Calculated properties

Formula & Space group & Method & Result \\
\hline
hexagonal ScTc$_2$Be$_9$ & P6$_3$/mmc, No. 194 & r2SCAN meta-GGA & free-carrier plasma frequency 3.17 eV; root mean square (RMS) electron velocity on the Fermi surface 4.22 ×10⁵ m/s; ρ·λ 21.8 ×10⁻¹⁶ Ω m²; minimum unscreened plasma frequency 3.13 eV; largest principal plasma frequency 3.25 eV; resistivity–mean free path product along the best axis 21.1 ×10⁻¹⁶ Ω m² \\
orthorhombic Zr$_3$Cu$_2$Zn$_4$ & Cccm, No. 66 & r2SCAN meta-GGA & free-carrier plasma frequency 3.83 eV; root mean square (RMS) electron velocity on the Fermi surface 3.62 ×10⁵ m/s; ρ·λ 12.9 ×10⁻¹⁶ Ω m²; minimum unscreened plasma frequency 3.03 eV; largest principal plasma frequency 5.03 eV; resistivity–mean free path product along the best axis 7.86 ×10⁻¹⁶ Ω m² \\
hexagonal SrPd$_4$Al$_6$ & P-6m2, No. 187 & r2SCAN meta-GGA & free-carrier plasma frequency 5.11 eV; root mean square (RMS) electron velocity on the Fermi surface 7.75 ×10⁵ m/s; ρ·λ 15.4 ×10⁻¹⁶ Ω m²; minimum unscreened plasma frequency 3.84 eV; largest principal plasma frequency 7.00 eV; resistivity–mean free path product along the best axis 9.12 ×10⁻¹⁶ Ω m² \\
Ti8FeGa2 & Immm & r2SCAN meta-GGA & free-carrier plasma frequency 1.91 eV; root mean square (RMS) electron velocity on the Fermi surface 1.94 ×10⁵ m/s; ρ·λ 28.4 ×10⁻¹⁶ Ω m²; minimum unscreened plasma frequency 1.20 eV; largest principal plasma frequency 2.42 eV; resistivity–mean free path product along the best axis 18.8 ×10⁻¹⁶ Ω m² \\
cubic Ti$_2$WZn & Fm-3m, No. 225 & r2SCAN meta-GGA & free-carrier plasma frequency 4.23 eV; root mean square (RMS) electron velocity on the Fermi surface 3.28 ×10⁵ m/s; ρ·λ 9.81 ×10⁻¹⁶ Ω m² \\
hexagonal TiNbInC & P-6m2, No. 187 & r2SCAN meta-GGA & free-carrier plasma frequency 2.92 eV; root mean square (RMS) electron velocity on the Fermi surface 3.80 ×10⁵ m/s; ρ·λ 24.6 ×10⁻¹⁶ Ω m²; minimum unscreened plasma frequency 2.16 eV; largest principal plasma frequency 3.23 eV; resistivity–mean free path product along the best axis 21.1 ×10⁻¹⁶ Ω m² \\
orthorhombic TaRuTe$_4$ & Pmn2$_1$, No. 31 & r2SCAN+rVV10 & free-carrier plasma frequency 1.74 eV; root mean square (RMS) electron velocity on the Fermi surface 2.51 ×10⁵ m/s; ρ·λ 46.0 ×10⁻¹⁶ Ω m²; minimum unscreened plasma frequency 0.96 eV; largest principal plasma frequency 2.66 eV; resistivity–mean free path product along the best axis 20.8 ×10⁻¹⁶ Ω m² \\
tetragonal Ti$_4$MnIr$_5$ & P4/mmm, No. 123 & r2SCAN meta-GGA & free-carrier plasma frequency 4.57 eV; root mean square (RMS) electron velocity on the Fermi surface 4.05 ×10⁵ m/s; ρ·λ 9.95 ×10⁻¹⁶ Ω m²; minimum unscreened plasma frequency 2.06 eV; largest principal plasma frequency 5.40 eV; resistivity–mean free path product along the best axis 7.15 ×10⁻¹⁶ Ω m² \\